DFT results

Calculations on Rb3K3MgBr8 in R-3m with r²SCAN+rVV10 yield an energy above hull of 33 meV/atom, a cohesive energy of 3.17 eV/atom and a density of 3.01 g/cm³.